First-principles data

hydrogen interstitial near the heterointerface of an amorphous Al2O3 film on amorphous InGaZnO4, distance to interface 1 = 2.1 Å, in a-InGaZnO4, CN(O) = 1 at q = +1, CN(Zn) = 1 at q = -1 by HISS (remark: one site in one model; a metastable level in HSE06; the same calculation in HSE06 missed its lab check) => Fermi level above the amorphous InGaZnO4 VBM at which charge states 0 and -1 have equal formation energy 2.28 eV
tin on gallium's site with extra fluorine near the interface of amorphous SiO2 on amorphous InGaZnO4, model 2, distance from interface 1 into the amorphous InGaZnO4: 2.5 Å by r2SCAN meta-GGA (remark: one site in one model; one charge is only metastable; the glass itself may hold the carrier; includes a wider rearrangement of the stack; its depth differs with its charge; the same calculation in HSE06 missed its lab check) => Fermi level above the amorphous InGaZnO4 VBM at which charge states +2 and +1 have equal formation energy 1.94 eV, Fermi level above the amorphous InGaZnO4 VBM at which charge states +2 and 0 have equal formation energy -0.37 eV